DFT results

compound; symmetry; method; mean Bader charge (Ni) [e]; mean Bader charge (Pd) [e]; mean Bader charge (Pt) [e]
Ni₃PdPt₁₂; P4/mmm; r²SCAN; 0.56; 0.17; -0.16